Calculations on a neutral native Ni interstitial in Ni$_{4}$Ag$_{3}$In$_{3}$ in P$\bar{3}$m1, #164 (calculated in a cell of 30 atoms) with v2-sregTM yield a N(E) within ~0.4 eV of E$_{F}$ of 0.570 states/eV per atom.

With HSE, we obtain for Sb substituting for Sn in Sc3Pd2NiSn3 in P31m (1 in 9) a N(E) within ~0.4 eV of E$_{F}$ of 0.273 states/eV per atom.

With GGA-PBEsol, we obtain for a neutral Zn-on-W antisite defect in WRu$_{2}$Zn in Fm$\bar{3}$m, #225 (calculated in a cell of 32 atoms) a N(E) within ~0.4 eV of E$_{F}$ of 0.404 states/eV per atom.

With r²SCAN, we obtain for an Al substitutional on Cu in KCuF$_{3}$ in Pm$\bar{3}$m, #221 (substituted fraction x = 1/7) a N(E) within ~0.4 eV of E$_{F}$ of 0.285 states/eV per atom.